r2SCAN+rVV10 predicts that the ligand transfer F* + Si(CH3)3(NMe2) → NMe2* + SiF(CH3)3, which hands NMe2 to a top Al atom (originally bonded to 2 O and 2 F) on a-Al2O3 with an areal fluorine density of 7.2×10¹⁴ cm⁻² (1.11 nm² cell) (remark: one patch of a glass that a learned potential made; the surface is metastable, as it has a lower form) has a nitrogen-aluminum distance in the transition-state geometry, for the bond that forms of 1.86 Å, a silicon-fluorine distance in the transition-state geometry, for the bond that forms of 1.78 Å, an interatomic Si-N distance in the activated complex (bond cleaved by the reaction) of 2.42 Å, an interatomic F-Al distance in the activated complex (bond cleaved by the reaction) of 1.91 Å and an ω_imag at the TS, lower bound on its absolute value of 79 cm-1.